According to DFT-PBE, CaMgZr2P4 (space group P4/mmm) has an atomic volume of 19.7 A^3/atom.
According to GFN1-xTB (tight binding), orthorhombic Ge<sub>3</sub>Si<sub>5</sub> (space group Pmm2) (remark: without LO-TO splitting) has a highest Γ-point phonon frequency of 440 1/cm.